First-principles data

r2SCAN run on ThB6(311) [Pm-3m, #221], thickness t = 6.2 Å finished: ⟨d_NN⟩ = 1.812 angstrom, vertical distance between the film's topmost and bottommost nuclei = 5.895 angstrom, separation of the closest pair of atoms = 1.616 angstrom
PBE run on NbAs2(100) [C2/m, #12], thickness t = 8.2 Å finished: ⟨d_NN⟩ = 2.639 angstrom, vertical distance between the film's topmost and bottommost nuclei = 6.478 angstrom, separation of the closest pair of atoms = 2.583 angstrom
PBEsol run on PbSi7(11-20) [R3m, #160], thickness t = 9.9 Å finished: ⟨d_NN⟩ = 2.372 angstrom, vertical distance between the film's topmost and bottommost nuclei = 9.453 angstrom, separation of the closest pair of atoms = 2.286 angstrom
PBE+D3(BJ) run on Sb2Se3 [Pnma, #62], atomically thin sheet, 1L finished: ⟨d_NN⟩ = 2.719 angstrom, vertical distance between the top and bottom atoms = 6.299 angstrom, cell length a = 3.992 angstrom, lattice constant b = 9.645 angstrom
PBEsol run on TaNb3Mo2 [P-3m1], (11-20) surface, 9.1 Å film finished: ⟨d_NN⟩ = 2.700 angstrom, vertical distance between the film's topmost and bottommost nuclei = 6.854 angstrom, separation of the closest pair of atoms = 2.654 angstrom
r2SCAN run on Ti3MoN2(100) [Imm2, #44], thickness t = 6.2 Å finished: ⟨d_NN⟩ = 2.008 angstrom, vertical distance between the film's topmost and bottommost nuclei = 4.476 angstrom, separation of the closest pair of atoms = 1.955 angstrom
PBEsol run on hexagonal close-packed Ni(10-10), thickness t = 8.5 Å finished: ⟨d_NN⟩ = 2.398 angstrom, vertical distance between the film's topmost and bottommost nuclei = 6.817 angstrom, separation of the closest pair of atoms = 2.374 angstrom
rev-vdW-DF2 run on Fe2PCl [P4mm, #99], atomically thin sheet, 2L finished: ⟨d_NN⟩ = 2.317 angstrom, vertical distance between the top and bottom atoms = 8.904 angstrom, mean layer spacing = 5.689 angstrom
r2SCAN run on HgZnSeTe(11-20) [P3m1, #156], thickness t = 12.9 Å finished: ⟨d_NN⟩ = 2.528 angstrom, vertical distance between the film's topmost and bottommost nuclei = 11.23 angstrom, separation of the closest pair of atoms = 2.374 angstrom
PBE run on In2AlP2As(11-20) [P3m1, #156], thickness t = 6.2 Å finished: ⟨d_NN⟩ = 2.475 angstrom, vertical distance between the film's topmost and bottommost nuclei = 4.695 angstrom, separation of the closest pair of atoms = 2.332 angstrom
PBE run on W2CoNi(110) [Pmmm, #47], thickness t = 10.9 Å finished: ⟨d_NN⟩ = 2.581 angstrom, vertical distance between the film's topmost and bottommost nuclei = 8.642 angstrom, separation of the closest pair of atoms = 2.538 angstrom
PBEsol run on TaNbC2(110) [P4/mmm, #123], thickness t = 8.9 Å finished: ⟨d_NN⟩ = 2.127 angstrom, vertical distance between the film's topmost and bottommost nuclei = 6.779 angstrom, separation of the closest pair of atoms = 2.034 angstrom
PBEsol run on CuRu3 [Pm-3m], (111) surface, 8.6 Å film finished: ⟨d_NN⟩ = 2.560 angstrom, vertical distance between the film's topmost and bottommost nuclei = 6.550 angstrom, separation of the closest pair of atoms = 2.537 angstrom
PBE run on NaCuCl2(11-20) [P3m1, #156], thickness t = 6.1 Å finished: ⟨d_NN⟩ = 2.359 angstrom, vertical distance between the film's topmost and bottommost nuclei = 4.644 angstrom, separation of the closest pair of atoms = 2.241 angstrom
PBEsol run on In [Im-3m], (001) surface, 5.6 Å film finished: ⟨d_NN⟩ = 3.199 angstrom, vertical distance between the film's topmost and bottommost nuclei = 3.635 angstrom, separation of the closest pair of atoms = 3.199 angstrom
PBE run on Ni3Ga4(001) [C2/m, #12], thickness t = 9.3 Å finished: ⟨d_NN⟩ = 2.410 angstrom, vertical distance between the film's topmost and bottommost nuclei = 7.542 angstrom, separation of the closest pair of atoms = 2.380 angstrom
PBEsol run on LaAuGe(11-20) [P6_3mc, #186], thickness t = 6.7 Å finished: ⟨d_NN⟩ = 2.776 angstrom, vertical distance between the film's topmost and bottommost nuclei = 4.844 angstrom, separation of the closest pair of atoms = 2.622 angstrom
PBE+D3(BJ) run on Sb2STe2 [R3m, #160], atomically thin sheet, 2L finished: ⟨d_NN⟩ = 2.899 angstrom, vertical distance between the top and bottom atoms = 16.83 angstrom, mean layer spacing = 9.694 angstrom
PBEsol run on AuCuAl4(100) [I422, #97], thickness t = 9.2 Å finished: ⟨d_NN⟩ = 2.508 angstrom, vertical distance between the film's topmost and bottommost nuclei = 7.319 angstrom, separation of the closest pair of atoms = 2.457 angstrom
PBE+D3(BJ) run on VCl3 [R-3, #148], atomically thin sheet, 2L finished: ⟨d_NN⟩ = 2.372 angstrom, vertical distance between the top and bottom atoms = 8.550 angstrom, mean layer spacing = 5.810 angstrom
PBEsol run on Sc2O3(10-11) [R-3c, #167], thickness t = 8.8 Å finished: ⟨d_NN⟩ = 1.990 angstrom, vertical distance between the film's topmost and bottommost nuclei = 8.156 angstrom, separation of the closest pair of atoms = 1.925 angstrom
PBE run on PtAl [P4/mmm], (110) surface, 9.1 Å film finished: ⟨d_NN⟩ = 2.615 angstrom, vertical distance between the film's topmost and bottommost nuclei = 6.810 angstrom, separation of the closest pair of atoms = 2.556 angstrom
PBEsol run on TaWC [P3m1], (11-20) surface, 9.2 Å film finished: ⟨d_NN⟩ = 2.101 angstrom, vertical distance between the film's topmost and bottommost nuclei = 7.728 angstrom, separation of the closest pair of atoms = 2.036 angstrom
PBEsol run on C40 TaGe2(0001), thickness t = 6.7 Å finished: ⟨d_NN⟩ = 2.657 angstrom, vertical distance between the film's topmost and bottommost nuclei = 4.807 angstrom, separation of the closest pair of atoms = 2.571 angstrom